Compound  Case  Functional  Density of states within about 0.2 eV of the Fermi energy [states/eV per atom]  avg. Fermi velocity v_F [10⁵ m/s]  Electron spin polarization in an energy window around E_F [%]  Largest single-site spin moment (m_max) [Bohr magnetons]  E_strained − E_unstrained [meV/atom]  σ (uniaxial, tension positive) [GPa]  expt.
tetrataenite (FeNi)  uniaxial [001] strain of +1%  PBEsol  0.623  4.504  -32.72  2.551  0.727  2.023  unstrained Fe0.5Ni0.5 (alloy, Fm-3m): ordered moment 2.54 μB (single crystal, for Fe, 300 K, disordered, neutron scattering)